Crystal & Case & Functional & Remark & Alloy formation energy referenced to the corresponding Bi$_2$Te$_2$Se and Bi$_2$S$_2$Se sheets [meV atom⁻¹] \\
\hline
Bi2SSeTe & two-dimensional crystal & PET-OMat-S (machine-learned potential) & doubtful: the cell and its end members may not have kept one structure & 26.14 \\